Compound & Space group & System & Method & Result \\
\hline
Sr2AuAg3Al4 & C222 & In substituting for Al (site 2 of 3), 1 in 12 & r2SCAN & density of states within about 0.4 eV of the Fermi level 0.448 states/eV per atom \\
Zr$_4$TiAl$_3$ & Fmmm & - & PBEsol & density of states within about 0.4 eV of the Fermi level 0.990 states/eV per atom; spin polarisation near the Fermi level 0.33 %; largest spin moment on one atom 0.095 μB \\
ZrW$_6$B$_7$ & C2/c & large pair separation & HSE12 & density of states within about 0.4 eV of the Fermi level 0.277 states/eV per atom \\
La3Pt9ZnB2 & P-3m1 & N substituting for B, 1 in 4 & r²SCAN+SOC & density of states within about 0.4 eV of the Fermi level 0.247 states/eV per atom \\
NbRuNiAl & I-4m2 & neutral Al-site vacancy (V$_\text{Al}$), 32 atoms/cell & HSE12s & density of states within about 0.4 eV of the Fermi level 0.335 states/eV per atom \\
PtAu3In2 & C2/m & neutral In vacancy (6-fold site), 36-atom cell & PBEsol & density of states within about 0.4 eV of the Fermi level 0.350 states/eV per atom \\
Ta$_3$RhCo$_8$ & P2/m & Nb-for-Ta substitution (Nb$_\text{Ta}$) (next to 10 Co and 2 Rh), substitution level 1/6 & SOGGA & density of states within about 0.4 eV of the Fermi level 1.077 states/eV per atom \\
InAlPSb & P2$_1$/m & neutral Al-site vacancy (V$_\text{Al}$), 32 atoms/cell & r2SCAN & density of states within about 0.4 eV of the Fermi level 0.318 states/eV per atom \\
Sr$_2$Rh$_5$Ge$_4$ & Fmmm & neutral Rh-site vacancy (V$_\text{Rh}$) (site 3 of 3), 33 atoms/cell & r²SCAN+SOC & density of states within about 0.4 eV of the Fermi level 0.385 states/eV per atom \\
Sc$_4$BiAsSe$_2$ & P2/m & neutral As-site vacancy (V$_\text{As}$), 32 atoms/cell & HSE06 & density of states within about 0.4 eV of the Fermi level 0.393 states/eV per atom \\
ZrIrIn5 & P4/mmm & Hf substituting for Zr, 1 in 4 & HSE06 & density of states within about 0.4 eV of the Fermi level 0.347 states/eV per atom \\
Hf$_3$Si$_2$ & P4/mbm & Pb-for-Si substitution (Pb$_\text{Si}$), substitution level 1/12 & PBEsol & density of states within about 0.4 eV of the Fermi level 0.641 states/eV per atom \\